| formula | space group | theory | remark | mixing energy relative to SnSiO4 and SnGeO4 in the P2 structure [meV per atom] |
|---|---|---|---|---|
| Sn3Si2GeO12 | P2 | r²SCAN | doubtful: the cell and its end members may not have kept one structure | -6.401 |